Calculated properties

At the PBEsol level, trigonal CoAu2CuSn4 (space group P3m1, trigonal) shows a density of states N(E) averaged over approximately EF ± 0.4 eV of 0.487 states/eV per atom. According to r2SCAN, orthorhombic RhCu5Al6 (space group Cmmm, orthorhombic) has a density of states N(E) averaged over approximately EF ± 0.4 eV of 0.174 states/eV per atom. At the PBEsol level, Sc6ZnTe2 (space group P-62m) shows a density of states N(E) averaged over approximately EF ± 0.4 eV of 1.144 states/eV per atom. According to optB88-vdW, cubic Y2Ir6B (space group Fm-3m, cubic) has a density of states N(E) averaged over approximately EF ± 0.4 eV of 0.506 states/eV per atom. According to r2SCAN, ZrFeGa (space group P-62m) has a density of states N(E) averaged over approximately EF ± 0.4 eV of 0.861 states/eV per atom. At the HSE06 level, neutral calcium on the palladium site (site 2 of 3) in tetragonal Ca2Pd4CuAs3 (space group P-4m2, tetragonal) (supercell size: 30 atoms) shows a density of states N(E) averaged over approximately EF ± 0.4 eV of 0.290 states/eV per atom. According to HSEsol, a neutral vacant zinc site in tetragonal Ti2ZnSn (space group P4/mmm, tetragonal) (supercell size: 32 atoms) has a density of states N(E) averaged over approximately EF ± 0.4 eV of 0.547 states/eV per atom. At the BEEF-vdW level, rhodium-site iron in cubic NbRhNi4 (space group F-43m, cubic) (substitution level 1/4) shows a density of states N(E) averaged over approximately EF ± 0.4 eV of 1.186 states/eV per atom, a degree of spin polarisation around EF of -25.80 %, a total spin moment ms of the cell of 6.827 μ_B and a largest local magnetic moment (spin contribution) of 2.922 μ_B. According to r2SCAN, ruthenium-site iron in tetragonal Ru2AlSi (space group P4/mmm, tetragonal) (substitution level 1/16) has a density of states N(E) averaged over approximately EF ± 0.4 eV of 0.435 states/eV per atom. At the r2SCAN level, neutral platinum on the gallium site in hexagonal CaPtGa (space group P-6m2, hexagonal) (supercell size: 36 atoms) shows a density of states N(E) averaged over approximately EF ± 0.4 eV of 0.499 states/eV per atom. According to rev-vdW-DF2, tellurium-site selenium (site 2 of 2) in mitrofanovite Pt3Te4 (substitution level 1/16) has a density of states N(E) averaged over approximately EF ± 0.4 eV of 0.334 states/eV per atom. At the PBEsol level, tungsten-site silver in alpha-tungsten diphosphide (10% Ag-doped) shows a density of states N(E) averaged over approximately EF ± 0.4 eV of 0.360 states/eV per atom. At the SCAN+rVV10 level, hexagonal Ta2Nb4CN5 (space group P-6m2, hexagonal) shows a density of states N(E) averaged over approximately EF ± 0.4 eV of 0.279 states/eV per atom. According to PBEsol, cobalt-site silicon in delafossite PdCoO2 (space group R-3m, rhombohedral) (substitution level 1/7) has a density of states N(E) averaged over approximately EF ± 0.4 eV of 0.364 states/eV per atom. At the LDA level, NbCo5 (space group F-43m) shows a density of states N(E) averaged over approximately EF ± 0.4 eV of 1.508 states/eV per atom, a degree of spin polarisation around EF of -57.55 % and a largest local magnetic moment (spin contribution) of 1.517 μ_B. At the SOGGA level, Fe substituting for Ru in YMnRuC2 (space group I-4m2) (1 in 5) shows a density of states N(E) averaged over approximately EF ± 0.4 eV of 0.644 states/eV per atom, a degree of spin polarisation around EF of -12.61 % and a largest local magnetic moment (spin contribution) of 0.995 μ_B. According to PBEsol, tellurium-site selenium in trigonal La6IrTe2 (space group P31m, trigonal) (substitution level 1/6) has a density of states N(E) averaged over approximately EF ± 0.4 eV of 0.986 states/eV per atom. At the r2SCAN level, PtIn5 (space group I4/mcm) shows a density of states N(E) averaged over approximately EF ± 0.4 eV of 0.251 states/eV per atom. According to PBEsol, lanthanum-site vanadium in rhombohedral LaNiO3 (substitution level 1/8) (remark: doubtful) has a density of states N(E) averaged over approximately EF ± 0.4 eV of 0.419 states/eV per atom, a total spin moment ms of the cell of 0.000 μ_B, a largest local magnetic moment (spin contribution) of 0.000 μ_B and a degree of spin polarisation around EF of -7.64 %. At the mBEEF level, Ba2F5 (space group Ibam) shows a density of states N(E) averaged over approximately EF ± 0.4 eV of 1.039 states/eV per atom. At the r2SCAN+SOC level, cubic Ga4AsBi3 (space group P-43m, cubic) shows a density of states N(E) averaged over approximately EF ± 0.4 eV of 0.091 states/eV per atom. At the LDA level, tetragonal NbRu2Fe (space group P4/mmm, tetragonal) shows a density of states N(E) averaged over approximately EF ± 0.4 eV of 1.002 states/eV per atom, a degree of spin polarisation around EF of -33.61 % and a largest local magnetic moment (spin contribution) of 2.910 μ_B. According to HSE06, a neutral vacant chlorine site in tetragonal K2WCl4Br2 (space group I4/m, tetragonal) (supercell size: 36 atoms) (remark: doubtful: a missing or small moment may come from starting with too little spin, or none) has a density of states N(E) averaged over approximately EF ± 0.4 eV of 0.380 states/eV per atom. According to LDA, neutral silver on the palladium site in tetragonal Ca4PdAg (space group P4/mmm, tetragonal) (supercell size: 24 atoms) has a density of states N(E) averaged over approximately EF ± 0.4 eV of 0.613 states/eV per atom.